DFT results

compound & space group & method & result \\
\hline
Sr3Au9Ga2 & Immm, #71 & DFT-r2SCAN & plasma frequency 4.28 eV; rms Fermi velocity 6.84 ×10⁵ m/s; resistivity times mean free path 19.6 ×10⁻¹⁶ Ω m²; lowest plasma frequency 3.79 eV; highest plasma frequency 5.09 eV; resistivity times mean free path along best axis 14.4 ×10⁻¹⁶ Ω m² \\
BaAg2InGe & Imm2, #44 & DFT-r2SCAN & bulk modulus 54 GPa \\
Bi2InGaO6 & P21/c, #14 & r2SCAN+SOC & valence spin splitting 0.00 meV; valence spin splitting coefficient α 0.00 eV Å; conduction spin splitting 0.00 meV; conduction spin splitting coefficient α 0.00 eV Å \\
CdNiPuO6 & C2/c, #15 & DFT-HSE06 & computed band gap 2.4 eV \\